Simulation summary

| Compound | Space group | Case | Method | Remark | Result |
|---|---|---|---|---|---|
| L12 PuAl$_{3}$ | - | +3% equibiaxial strain in (001) | vdW-DF-cx+SOC | - | electronic DOS in a window of about ±0.4 eV centered on the Fermi energy 1.141 states/eV per atom; largest on-site spin moment 4.669 μB; maximum absolute m$_{orb}$ over all atomic sites 1.966 μB |
| CaFe$_{4}$Sb$_{12}$ skutterudite | - | - | DFT-r2SCAN | doubtful: the average over energy may be far from the value at the Fermi level itself, and can even change the other way | electronic DOS in a window of about ±0.4 eV centered on the Fermi energy 0.422 states/eV per atom |
| TiMoSi$_{6}$C$_{8}$ | R3m | pressure: 5 GPa | DFT-PBEsol | - | electronic DOS in a window of about ±0.4 eV centered on the Fermi energy 0.147 states/eV per atom |
| Hf$_{2}$Sn$_{3}$Te$_{10}$ | P$\bar{3}$m1 | - | DFT (LDA) | - | electronic DOS in a window of about ±0.4 eV centered on the Fermi energy 0.416 states/eV per atom |
| MoIr | Pnma | -3% [001] uniaxial strain | WC | - | electronic DOS in a window of about ±0.4 eV centered on the Fermi energy 0.771 states/eV per atom |
| CdAuGa | Pnma | - | DFT-r2SCAN | - | electronic DOS in a window of about ±0.4 eV centered on the Fermi energy 0.289 states/eV per atom |
| Hf$_{5}$Al$_{4}$ | P6$_{3}$/mcm | - | DFT (LDA) | - | electronic DOS in a window of about ±0.4 eV centered on the Fermi energy 0.836 states/eV per atom |
| SrPdIn$_{3}$Ga | Cm | -1.5% [010] uniaxial strain | optB88-vdW | - | electronic DOS in a window of about ±0.4 eV centered on the Fermi energy 0.404 states/eV per atom |
| Sc8In2AlGa | Imm2 | +4.5% biaxial strain in the (100) plane | DFT-r2SCAN | - | electronic DOS in a window of about ±0.4 eV centered on the Fermi energy 1.074 states/eV per atom; E(ε) − E(0) 30.30 meV/atom; average in-plane normal stress (+ tensile, − compressive) 4.269 GPa |
| Nb$_{4}$O$_{5}$ | P4$_{2}$/nmc | +2.4% equibiaxial strain in (100) | DFT-r2SCAN | - | electronic DOS in a window of about ±0.4 eV centered on the Fermi energy 0.344 states/eV per atom; average in-plane normal stress (+ tensile, − compressive) 8.844 GPa |
| Ta$_{4}$V$_{6}$GeSi | P$\bar{3}$m1 | +1% equibiaxial strain in (0001) | DFT-r2SCAN | - | electronic DOS in a window of about ±0.4 eV centered on the Fermi energy 1.052 states/eV per atom; E(ε) − E(0) 2.701 meV/atom; average in-plane normal stress (+ tensile, − compressive) 2.520 GPa |
| Pd$_{9}$AgBi$_{2}$ | P4/mmm | pressure: 6 GPa | r2SCAN+SOC | - | electronic DOS in a window of about ±0.4 eV centered on the Fermi energy 0.589 states/eV per atom |
| In$_{2}$GaAs$_{3}$ | C2/m | +2% equibiaxial strain in (001) | DFT-PBEsol | - | electronic DOS in a window of about ±0.4 eV centered on the Fermi energy 0.341 states/eV per atom; E(ε) − E(0) 8.057 meV/atom; average in-plane normal stress (+ tensile, − compressive) 2.901 GPa |
| Zr8In4Cd3Ga | I4/mmm | - | DFT-PBEsol | - | electronic DOS in a window of about ±0.4 eV centered on the Fermi energy 0.734 states/eV per atom |
| Ir2HgGa | P42/mmc | - | v2-sregTM | - | electronic DOS in a window of about ±0.4 eV centered on the Fermi energy 0.461 states/eV per atom |
| Ti$_{8}$C$_{2}$N$_{3}$ | C2/m | pressure: 3 GPa | DFT-PBEsol | - | electronic DOS in a window of about ±0.4 eV centered on the Fermi energy 0.495 states/eV per atom |